Simulation summary

According to G0W0 from r²SCAN + r²SCAN+rVV10 relaxation energies, the point defect Mo_{i} in ordered AlSb0.5As0.5 [#115] (atomically ordered alloy) (remark: a lower state may be missing; spin-orbit coupling matters here, and is left out; less sure for a partly filled d or f shell; not converged with the cell's size; not checked against measurements) has an E(0/+) - E_VBM of 0.95 eV.

At the r²SCAN+rVV10 level, the etch step (*O)3Si(CH3) + HF(g) + HF(g) → (*O)3SiF + CH4(g) + HF(g) (HF replacing CH3, with a second HF as the proton's relay) on α-cristobalite SiO2(101) with 4.9 Si-CH3 per nm² (1.63 nm² cell) (remark: charges from the smooth valence density) shows a net Bader charge on the Si atom involved in the reaction at the transition state of 3.18 e and a net Bader charge on the C atom involved in the reaction at the transition state of -0.70 e.

At the r²SCAN on HSE06 geometries level, the La_{Hf}-Si_{Hf} associate in ordered Hf0.5Zr0.5O2 [#7] (polar orthorhombic phase, Hf and Zr in alternate (001) planes, charge 0, spin 1/2, about C1 symmetry, nucleus: Hf with 7 O at 2.07 to 2.20 Å, 2.14 Å from the atom with the most spin) (remark: a lower, rearranged state exists; the isotropic part lacks core polarization) shows an isotropic component of the ¹⁷⁷Hf hyperfine tensor of -14.4 MHz and a ¹⁷⁷Hf anisotropic hyperfine parameter b (A∥ = a + 2b) of -0.48 MHz.

At the ωB97M-V/SMD//B3LYP-D4 level, the first intermediate in the aqueous cleavage of the Si-Ge bond of SiF3-Ge(GeH3)3 (a cluster model of SiGe) by water (3 further explicit waters, in pure water, associative path; at this point: adduct) shows a Wiberg bond order between the central Si and the leaving Ge of 0.84, a partial charge on the central Si from IAO population analysis of 1.71 e, an IAO partial charge of the leaving germanium atom of -0.23 e and a Wiberg bond order of the new Si–O bond of 0.66.

At the HSE06 (relaxed in HSE06) + transition-state theory with r²SCAN prefactors level, amorphous In-Ga-O (In:Ga = 1:1) containing one interstitial O2 molecule (void-adjacent site average) (remark: a learned potential made the glass; not checked against measurements; only 4 of 8 sites gave a value; it may sooner change its charge at most sites; a lower hop is often missed; one hop doesn't show how mobile it is) shows a decimal logarithm of the lowest-barrier O2 hopping rate per second at 100 °C, charge 0 of -22.2, a decimal logarithm of the lowest-barrier O2 hopping rate per second at 250 °C, charge 0 of -12.3 and a decimal logarithm of the lowest-barrier O2 hopping rate per second at 400 °C, charge 0 of -6.9.

At the rev-vdW-DF2 level, a cluster of 6 Co atoms on the bare AlN(10-10) surface (without surface reaction) (remark: the same calculation in r2SCAN+rVV10 missed its lab check; a larger cell may hold a lower, longer shape; the flat form isn't level) shows an E(heaped or upright) − E(flat-lying) of -0.06 eV.

According to HSE06 on r²SCAN geometries, a Zn atom (bonded to 4 O; 3.60 Å from the defect) at an O vacancy (charge 0; the missing O was bonded to 1 In, 1 Ga and 1 Zn; nearest metals Zn at 1.5 Å, Ga at 1.7 Å, In at 2.5 Å, In at 3.1 Å and Ga at 3.4 Å) in non-crystalline In–Ga–Zn oxide with [In]:[Ga]:[Zn] = 3:2:1 (remark: such values missed their lab check; a learned potential made the glass) has a ⁶⁷Zn quadrupole coupling C_Q (eQV_zz/h) of 24.5 MHz.

At the BEEF-vdW + harmonic transition-state theory on rescaled rev-vdW-DF2 geometries and vibrations level, O diffusion into the Ni/Si-terminated NiSi(010) surface (cell convention b < a < c, O, 1.7 nm⁻², most stable site with depth d ≤ 2.15 Å → most stable site with 2.15 Å ≤ d ≤ 4.3 Å) (remark: not checked against measurements; rough, as the saddle is mainly a motion of other atoms; the saddle leads to a state with a displaced host atom) shows a lg(k/s⁻¹) at 200 °C of 6.0, a lg(k/s⁻¹) at 300 °C of 7.3 and a lg(k/s⁻¹) at 400 °C of 8.1.

According to DFT (PBEsol), a single Ir adatom on a WSe2 monolayer (remark: the same calculation in r2SCAN+rVV10 missed its lab check on barriers) has a minimum activation energy for surface diffusion by hopping of 1.224 eV.

At the HISS level, Cl_O in amorphous In-Ga-Zn-O (In:Ga:Zn = 5:1:6) (remark: a learned potential made the glass; not checked against measurements; some of the neutral vacancies are shallow in r2SCAN, and may ionise in a larger cell) shows a standard deviation over sites of the Fermi level, counted upwards from the conduction band minimum, at which the ion takes two electrons and parts into a neutral O vacancy and a distant ion (charge +1) of 0.40 eV.

At the r²SCAN+rVV10 level, a bilayer of GaSe-type In2SeTe (Se-In-In-Te from the bottom) on GaSe-type In2SeTe (Te-In-In-Se from the bottom) in AbbA AbbA stacking (sites labeled bottom to top, uppercase for anions and lowercase for cations) (remark: not checked against measurements) shows a stacking energy relative to AbbA BccB of 105.02 meV per unit cell and a vertical separation between the closest atomic planes of neighboring layers of 3.924 Å.

According to DFT (PBEsol), an isolated Si adatom on Ir(110) (remark: the same calculation in r2SCAN+rVV10 missed its lab check on barriers) has a minimum activation energy for surface diffusion by hopping of 0.346 eV and an exchange diffusion barrier with a surface atom of 1.135 eV.

According to r²SCAN+rVV10, a freestanding (110)-oriented tetragonal ZrO2 (P42/nmc) thin film with a thickness of 5 cation layers (indexed with a = 3.6 Å, b = 3.6 Å, c = 5.2 Å, no adsorbates, symmetry imposed) (remark: not checked against measurements; keeps its phase only while its symmetry is held) has an excess energy over the most stable geometry identified for the same slab of 198 meV per cation.

According to HSE06 hybrid DFT, the point defect P_{O} in α-NbO2 (16f Wyckoff site, 3 Nb neighbours, mean distance 2.04 Å) (remark: a charge may not be stable; not checked against measurements) has a ZPL for capture of a valence-band hole (initial charge state -1) of 1.15 eV, a Franck-Condon shift dFC for capture of a hole by a center of charge -1 of 0.72 eV, an average phonon energy for hole capture in charge state -1 of 46 meV and a classical barrier height Eb for nonradiative h⁺ capture at q = -1 of 0.06 eV.

According to harmonic transition-state theory on rev-vdW-DF2, the reaction SiH4* → SiH3* + H* on Si-terminated tetragonal MoSi2(112) precovered with 3.6 (Cp) per nm² (1.65 nm² cell) (remark: this method missed its lab check on clean surfaces' barriers; the layer rearranges into a higher form than its reference, and a lower one may exist; the barrier may be too high, as the path starts above the reactants' lowest state; the search may have missed a lower arrangement of the layer) has a 300 °C reverse rate constant per site at unit coverages, log10(k/s⁻¹) of 1.9.

According to PBEsol on HSE06 geometries, the S_{O}-V_{Zn} associate in zinc oxide ZnO (charge -1, spin 1/2, about Cs symmetry, nucleus: S with 3 Zn at 2.30 to 2.31 Å, part of the defect and with the most spin) (remark: this charge is never the stable one) has an e²Qq/h of ³³S of -17.6 MHz and a spin density integrated over the atom's Voronoi cell of 0.366 electrons.

At the TASK level, the H interstitial near the interfaces of a Hf0.5Zr0.5O2/SiO2/Si(001) gate stack (depth 0.7 Å in the amorphous SiO2, from interface 2 (the first interface between SiO2 and Hf0.5Zr0.5O2), 1 O neighbours in charge state +1, 1 Hf in charge state -1) (remark: one site in one model; the H stays a proton, with its electrons on the stack's own atoms; its depth differs with its charge; the same calculation in HSE06 missed its lab check) shows a defect effective U parameter centered on charge state 0 of -4.71 eV.

At the PBEsol on HSE06 geometries level, the Ca_{Al}-Hf_{Al} associate in corundum (Al2O3) (charge +1, spin 1/2, about C1 symmetry, nucleus: Al with 6 O at 1.84 to 1.97 Å, 1.87 Å from the atom with the most spin) (remark: the isotropic part lacks core polarization) shows an isotropic component of the aluminum-27 hyperfine interaction of -9.52 MHz and a ²⁷Al dipolar hyperfine coupling b (A∥ = a_iso + 2b) of 0.61 MHz.

At the RPBE ΔSCF on r²SCAN+rVV10 geometries level, a surface Cu atom (bonded to 9 Cu, and to C of the adsorbate; 0.2 Å above the adsorbate-free surface's top heavy atom) beside the adsorbed product of the step Cu(acac)2 → Cu(acac)* + acac* on clean Cu(111) (θ = 1.14 nm⁻²) (remark: its lab check passed, but had no case like this; the product may have lower forms) shows a Cu 2p3/2 binding energy (referenced to the Fermi level, calibrated to one measured line) of 932.60 eV and a Cu 2p3/2 chemical shift referenced to the substrate's own Cu 2p3/2 line of -0.21 eV.

According to r2SCAN meta-GGA, the point defect In_{Hf} in hafnium carbide HfC [#225] (element-rich limits at μi = μi(pure element) or where a vacancy formation energy reaches zero, other compounds neglected) (remark: not checked against measurements) has a heat of solution of bulk indium at the Hf-rich limit of 5.42 eV and a heat of solution of bulk indium at the C-rich limit of 3.97 eV.

According to rev-vdW-DF2//r²SCAN+rVV10, GaMe3 adsorbed on bare 4H-SiC(11-20) (coverage 0.93 per nm², reacted: split into GaC2H6 (on C) and CH3 (on Si), 1 Ga-C bond opened) (remark: the same calculation in r2SCAN+rVV10 missed its lab check; other products may be lower) has a reactive adsorption energy from the gas (negative if exothermic) of -3.11 eV.

According to HISS, O-site F in amorphous In-Ga mixed oxide ([In]:[Ga] = 1:2) (original O-site coordination: 1 Ga + 2 In at 1.84, 2.11 and 2.19 Å, respectively) (remark: a learned potential made the glass; not checked against measurements; one site in one model) has a Fermi level, counted upwards from the conduction band minimum, at which the ion takes two electrons and parts into a neutral O vacancy and a distant ion (charge +1) of 0.01 eV.

According to HSE06 ΔSCF on r²SCAN geometries, a Ga atom (neighbours O at 1.82, 1.86, 1.91 and 1.94 Å; nearest metal Ga at 3.03 Å; 3.27 Å from the defect) at interstitial H (charge +1; as a hydroxyl; nearest metals Ga at 2.4 Å, Ga at 2.4 Å, Ga at 2.8 Å, Zn at 2.9 Å and Ga at 3.0 Å) in amorphous In-Ga-Zn oxide (In:Ga:Zn = 1:4:1) (remark: not checked against measurements; a learned potential made the glass; without the cell's charged background, about 0.2 eV higher per unit of positive charge) has a Ga 2p core-level binding energy shift relative to the Ga average in the defect-free film of 0.65 eV.

According to r²SCAN-D4//ωB97X-D3(BJ), the gas-phase dissociation CuF(hfac) → CuF + hfac (hfac: hexafluoroacetylacetonato) (remark: not checked against measurements) has a bond dissociation energy (BDE) at 0 K of 3.70 eV.

At the B3LYP-D4/C-PCM level, the first transition state for Ge–O bond cleavage in Ge(SiH3)3-OH (SiGe cluster model) by HCl in water (3 further explicit waters, etchant at 1 mol/L, its parts already together, associative path; at this point: Ge-Cl forms) shows a r(Ge–O_leaving) of 2.006 Å, a magnitude of the imaginary vibrational frequency of 34 cm⁻¹, a Ge···Cl distance for the bond being formed of 3.145 Å and an angle between the incoming and leaving groups at the reaction center of 147 deg.

According to HSE06 on r²SCAN geometries, an O atom (bonded to 1 In and 3 Zn at 1.94 to 2.23 Å) in In-Zn-O in the amorphous phase (In:Zn at. ratio 1:5) (quenched sample no. 3, free of defects) (remark: such values missed their lab check; a learned potential made the glass) has a C_Q (e²qQ/h) of ¹⁷O of -2.44 MHz.

According to optB86b-vdW on r²SCAN geometries, the point defect W_{i} in iridium silicide IrSi [#62] (remark: not checked against measurements) has a heat of solution of W from bulk tungsten of 3.24 eV.

At the HSE06 on r²SCAN geometries level, a Zn atom (bonded to 5 O; 3.72 Å from the defect) at an O vacancy holding two H (charge +2; as one H on metal and a hydroxyl; the missing O was bonded to 1 Ga and 3 Zn; nearest metals Ga at 1.7 Å, Zn at 2.3 Å, Zn at 2.8 Å, Zn at 3.0 Å and Zn at 3.4 Å) in Ga-Zn-O in the amorphous phase (Ga:Zn at. ratio 1:2) (remark: such values missed their lab check; a learned potential made the glass) shows a ⁶⁷Zn quadrupole coupling C_Q (eQV_zz/h) of -13.5 MHz.

According to r²SCAN on r²SCAN+rVV10 geometries, a slab model of the monoclinic Hf0.5Zr0.5O2 (001) surface (P21/c, free-standing, 6 cation layers) (Hf and Zr alternating by plane, 2×1 in-plane cell, bare surfaces, substitutional Gd on Hf (2) and O vacancies (1) per 53 Å² cell, dopants in the subsurface cation layer at the face with the lower undoped vacuum level) (remark: the same calculation in r2SCAN+rVV10 missed its lab check; includes a lasting rearrangement of the host) has a segregation energy relative to the film center (negative if favorable) of 0.043 eV per Gd.

According to rev-vdW-DF2, the band of the Si-N stretch of NH2 bonded to Si (2 modes per cell) at the reacting site before the step N-H* + SiMe3(NMe2) → N-SiMe3* + HNMe2 on (10-10)-oriented β-Si3N4 with 4.5 NH2 and 4.5 NH surface species per nm² (lateral cell size 1.3 nm²) has a bond length averaged over the stretching bonds of 1.742 Å.

At the TASK level, an O vacancy with 2 N in place of 2 O beside it near the interface of orthorhombic Hf0.5Zr0.5O2(100) on amorphous SiO2 (depth into orthorhombic Hf0.5Zr0.5O2 from interface 1: 0.3 Å) (remark: one site in one model; a metastable level in HSE06; the defect moves or rebonds away from this site; includes a wider rearrangement of the stack; the same calculation in HSE06 missed its lab check) shows an ε(+2/+1) − E_VBM (orthorhombic Hf0.5Zr0.5O2) of 1.08 eV and an ε(+1/0) − E_VBM (orthorhombic Hf0.5Zr0.5O2) of 0.93 eV.

According to RPBE, Rh at a Σ = 13 (431)[-111] symmetric tilt GB in body-centred cubic Mo (area per solute atom of 1.01 nm²) (remark: only its sign in r2SCAN was checked against measurements) has an effect of solute on work of separation, per solute atom, Rice-Wang (positive = cohesion-enhancing, negative = embrittling), ground-state solute site on either fracture surface of -0.35 eV.